Compound  Space group  System  Functional  Remark  Surface energy σ [J m⁻²]
CdMgP4Sn2 (110)  I-4  -  r2SCAN+rVV10  -  0.87
CuGeNb (110)  P4/nmm  -  r2SCAN  -  1.66
9R Li  R-3m  (10-11) surface  r2SCAN+rVV10  -  0.57
Rh3Y7 (10-10)  P63mc  -  r2SCAN  -  1.05
Mg2N4SrU (111)  I-42m  -  r2SCAN  perhaps lowered by a distortion  1.13
γ-O8P2Zn3 (001)  P21/c  -  r2SCAN  -  0.66
NbO5Sb (110)  Cc  -  r2SCAN  perhaps lowered by a distortion  0.86
AlCl3 (20-1)  C2/m  -  r2SCAN+rVV10  -  0.13
BaO7Si2Zn2 (111)  Cmcm  -  r2SCAN  -  0.81
pilsenite (Bi4Te3)  R-3m  (10-17) slab  r2SCAN+D4  -  0.39
Ge2Mg2P3Sb (001)  C2  -  r2SCAN  -  0.68
MnCo2Al4  P4/mmm  (100) surface  r2SCAN  -  1.95
InNaS2 (10-17)  R-3m  -  r2SCAN+rVV10  -  0.56
AlC2Zr4 (023)  Cmcm  -  r2SCAN  -  1.93
Mo4Ru (01-15)  R-3m  -  r2SCAN  -  2.82
V6Mo5Ir  Immm  (001) surface  r2SCAN  -  2.94